Li2Fe4O7 (space group P1) by r²SCAN+U => E_form -1.79 eV per atom
Li2CdGeS4 (space group Pmn21) by r²SCAN+rVV10 => E_form -1.00 eV per atom